Computed values

Q: What does HSE06 give for rhombohedral CuPtAl$_{12}$ [R$\bar{3}$, rhombohedral] (remark: doubtful: it includes the strain energy of another functional's geometry)?
A: The formation energy per atom is -0.18 eV atom⁻¹.

Q: What does BLYP give for Li2YScTe4 [P-1] (remark: doubtful: it includes the strain energy of another functional's geometry)?
A: The formation energy per atom is -1.28 eV atom⁻¹.

Q: What does PET-MAD-S 1.6 (machine-learned potential) give for cubic Ag$_3$AsSe$_4$ [P$\bar{4}$3m, cubic]?
A: The formation energy per atom is -0.07 eV atom⁻¹.

Task: estimate the HSE06 result for monoclinic Sr$_2$SnCl$_8$ [C2/m, monoclinic] (remark: doubtful: it includes the strain energy of another functional's geometry).
Answer: formation energy per atom -1.84 eV atom⁻¹

Task: estimate the r2SCAN result for hexagonal BaCaSbH [P6$_3$mc, hexagonal].
Answer: formation energy per atom -0.99 eV atom⁻¹

Q: What does r2SCAN give for cubic Fe$_4$Co$_8$Ga$_3$Si [Pm$\bar{3}$m, cubic]?
A: The formation energy per atom is -0.33 eV atom⁻¹.

Q: What does LDA give for HfMnPd6 [P4/mmm]?
A: The formation energy per atom is -0.52 eV atom⁻¹.

Task: estimate the PBEsol result for Ni6ZnIn [P-6m2] (spins ferromagnetic).
Answer: formation energy per atom -0.08 eV atom⁻¹